First-principles data

| formula | symmetry | method | result |
|---|---|---|---|
| Cu1 Sb2 Y1 | P4/nmm | r²SCAN | shortest Cu–Sb distance 2.66 Å; shortest Sb–Sb distance 3.01 Å; shortest Y–Sb distance 3.16 Å |
| Nb3 Se5 | P1 | r²SCAN | shortest Nb–Se distance 2.49 Å |
| C1 Ge3 Mo5 | P6₃/mcm | r²SCAN | shortest Mo–C distance 2.14 Å; shortest Mo–Ge distance 2.60 Å |
| Au3 In4 N5 Sr8 | Immm | r²SCAN | shortest Au–N distance 1.97 Å; shortest Sr–N distance 2.43 Å; shortest In–In distance 3.13 Å |